First-principles data

r²SCAN+rVV10 predicts that a free-standing (211) slab of antipolar orthorhombic (Pbca) Hf0.5Zr0.5O2 with 5 cation layers (indexed on a 10.0 × 5.2 × 5.1 Å cell, Hf and Zr in alternate planes, with 8 H2O taken up on each face per 90 Å² cell) (remark: not checked against measurements) has a diagonal component of the surface stress tensor along the 7.29 Å cell edge (tension positive) of 0.73 N/m, a surface stress f_⊥ (perpendicular to the 7.29 Å cell edge, positive for tension) of 0.03 N/m and a shear surface stress along the 7.29 Å cell edge (absolute value) of 0.06 N/m.